According to r²SCAN+rVV10, Ga₂Se (No. 164) has an incompressibility of 48 GPa.
According to r2SCAN, BaCrTeO6 (C2) has an incompressibility of 99 GPa.